[DFT (PBEsol)] TiNbCN (space group I-4m2) (remark: doubtful: it includes the strain energy of another functional's geometry): energy relative to the composition-weighted average of TiNbN2 and TiNbC2 in their P4/mmm forms = -30.73 meV atom⁻¹
[DFT (PBE)] Nb2Ti2C3N (space group I4/mmm, tetragonal) (remark: doubtful: it includes the strain energy of another functional's geometry): energy relative to the composition-weighted average of TiNbN2 and TiNbC2 in their P4/mmm forms = -6.637 meV atom⁻¹